Simulation summary

compound	space group	theory	remark	magnetic moment [μB/atom]
yttrium manganese gallium oxide (Y16MnGa15O48)	P1, #1	r2SCANh	the magnetic order is undecided	0.05
BaGe2	P4332	PBEsol	-	0.00
intermetallic Pr3Nd2Pt2Bi	Fmm2, #42	r2SCAN	4f moments left out	0.00
niobium nitride (Nb13N16)	Pm-3n, #223	r2SCAN	-	0.00
intermetallic Hf3Os2Au2	R3, #146	r2SCAN	-	0.00
SnSeS	F-43m	r2SCAN+rVV10	-	0.00
calcium scandium indium sulfide (CaSc4In2S8)	Pm, #6	r2SCAN+rVV10	-	0.00
SmThGe2	Amm2	r2SCAN	4f moments left out	0.00
magnesium molybdenum selenide (MgMo6Se8)	P-1, #2	r2SCAN	-	0.00
Rb3MgRh3Sn3O14	P1, #1	r2SCAN	-	0.00
zirconium aluminum carbide (Zr3Al4C6)	R-3m, #166	r2SCAN	-	0.00
KZr6Se8	P-3	r2SCAN	-	0.00